First-principles data

orthorhombic Ag₈TiHfMg₂ [Immm]
functional: LDA
remark: doubtful: it includes the strain energy of another functional's geometry
E_mix (ref. MgTiAg₄ and MgHfAg₄, both Cmmm): 1.008 meV/atom